DFT results

formula & case & method & remark & result \\
\hline
a-InGaZnO$_{4}$ (cooling rate 3 K/ps) & In atom (with a share of the trapped electrons; neighbours O at 2.08, 2.22 and 2.28 Å; nearest metal Zn at 2.75 Å; 3.24 Å from the defect) at interstitial H (charge -1; as a hydroxyl; nearest metals Zn at 2.5 Å, Zn at 2.6 Å, Ga at 2.7 Å, Zn at 2.8 Å and Ga at 3.2 Å) & LAK on r2SCAN geometries & such values missed their lab check, which had only other elements; a learned potential made the glass; metals trap two of the electrons, and in HSE06 such forms are almost never as stable as charge +1; includes a lasting rearrangement of the glass & ¹¹⁵In quadrupole coupling C_Q (eQV_zz/h) -450 MHz; quadrupolar asymmetry parameter η$_{Q}$ 0.67 \\
amorphous 10:1:1 indium-gallium-zinc oxide & In atom (bonded to 6 O at 2.09 to 2.31 Å), defect-free, quenched sample 1 & r2SCAN with semicore states & such values missed their lab check, which had only other elements; a learned potential made the glass; the sign means little, as η is near 1 & ¹¹⁵In quadrupole coupling C_Q (eQV_zz/h) 66 MHz \\
amorphous In-Ga-Zn oxide (In:Ga:Zn = 2:1:1) & In atom (bonded to 4 O; 3.44 Å from the defect) at an O vacancy holding one H (charge -1; as H on metal; the missing O was bonded to 3 In and 1 Zn; nearest metals Zn at 1.8 Å, In at 2.2 Å, In at 2.7 Å, In at 2.8 Å and In at 3.4 Å) & HSE06 on r2SCAN geometries & such values missed their lab check, which had only other elements; a learned potential made the glass; it may ionize in a larger cell; metals trap two of the electrons, and in HSE06 such forms are almost never as stable as charge +1 & ¹¹⁵In quadrupole coupling C_Q (eQV_zz/h) -323 MHz \\
amorphous 4:1:1 indium-gallium-zinc oxide & In atom (bonded to 6 O at 2.05 to 2.38 Å), defect-free, quenched sample 4 & LAK on r2SCAN geometries & such values missed their lab check, which had only other elements; a learned potential made the glass; the sign means little, as η is near 1 & ¹¹⁵In quadrupole coupling C_Q (eQV_zz/h) -150 MHz \\
In-Zn-O in the amorphous phase (In:Zn at. ratio 1:1) & In atom (bonded to 5 O; 2.74 Å from the defect) at an O vacancy holding one H (charge +1; as H on metal; the missing O was bonded to 3 In and 1 Zn; nearest metals Zn at 2.0 Å, In at 2.2 Å, In at 2.2 Å, In at 2.7 Å and Zn at 3.3 Å) & LAK on r2SCAN geometries & such values missed their lab check, which had only other elements; a learned potential made the glass & ¹¹⁵In quadrupole coupling C_Q (eQV_zz/h) -263 MHz \\
In$_{2}$O$_{3}$ in the amorphous phase & In atom (bonded to 6 O; 3.95 Å from the defect) at an O vacancy (charge 0; the missing O was bonded to 3 In; nearest metals In at 1.9 Å, In at 2.4 Å, In at 3.1 Å, In at 3.7 Å and In at 3.8 Å) & LAK on r2SCAN geometries & such values missed their lab check, which had only other elements; a learned potential made the glass; the structure isn't a minimum in HSE06; it may ionize in a larger cell; includes a lasting rearrangement of the glass & ¹¹⁵In quadrupole coupling C_Q (eQV_zz/h) -319 MHz \\
In-Zn-O in the amorphous phase (In:Zn at. ratio 1:5) & In atom (neighbours O at 2.04, 2.10, 2.17 and 2.33 Å; H at 1.80 and 2.35 Å; nearest metal Zn at 2.98 Å; 1.8 Å from the defect) at an O vacancy holding two H (charge 0; as two H on metals; the missing O was bonded to 3 In; nearest metals In at 2.0 Å, In at 2.3 Å, In at 2.8 Å, Zn at 3.5 Å and Zn at 3.6 Å) & LAK on r2SCAN geometries & such values missed their lab check, which had only other elements; a learned potential made the glass & ¹¹⁵In quadrupole coupling C_Q (eQV_zz/h) 373 MHz; quadrupolar asymmetry parameter η$_{Q}$ 0.36 \\
amorphous In-Ga-Zn oxide (In:Ga:Zn = 5:1:3) & In atom (bonded to 5 O; 2.82 Å from the defect) at interstitial H (charge -1; as a hydroxyl; nearest metals Zn at 2.6 Å, In at 2.8 Å, In at 2.9 Å, In at 3.1 Å and In at 3.1 Å) & LAK on r2SCAN geometries & such values missed their lab check, which had only other elements; a learned potential made the glass; metals trap two of the electrons, and in HSE06 such forms are almost never as stable as charge +1; includes a lasting rearrangement of the glass & ¹¹⁵In quadrupole coupling C_Q (eQV_zz/h) -234 MHz \\
In-Ga-O in the amorphous phase (In:Ga at. ratio 3:1) & In atom (bonded to 6 O; 3.54 Å from the defect) at an O vacancy (charge 0; the missing O was bonded to 1 In and 2 Ga; nearest metals Ga at 2.0 Å, In at 2.0 Å, Ga at 2.7 Å, Ga at 3.2 Å and In at 3.5 Å) & r²SCAN & such values missed their lab check, which had only other elements; a learned potential made the glass & ¹¹⁵In quadrupole coupling C_Q (eQV_zz/h) 188 MHz; quadrupolar asymmetry parameter η$_{Q}$ 0.59 \\
amorphous In-Ga-Zn oxide (In:Ga:Zn = 3:1:2) & In atom (bonded to 5 O; to 6 O without the defect; 3.65 Å from the defect) at an O vacancy holding two H (charge 0; as two H on metals; the missing O was bonded to 4 In; nearest metals In at 1.9 Å, In at 2.2 Å, In at 2.4 Å, In at 2.4 Å and Ga at 3.4 Å) & HSE06 on r2SCAN geometries & such values missed their lab check, which had only other elements; a learned potential made the glass & ¹¹⁵In quadrupole coupling C_Q (eQV_zz/h) 111 MHz \\
amorphous In-Ga oxide (In:Ga = 1:1) & In atom (bonded to 6 O at 2.07 to 2.57 Å), defect-free, quenched sample 2 & HSE06 on r2SCAN geometries & such values missed their lab check, which had only other elements; a learned potential made the glass; the sign means little, as η is near 1 & ¹¹⁵In quadrupole coupling C_Q (eQV_zz/h) -233 MHz \\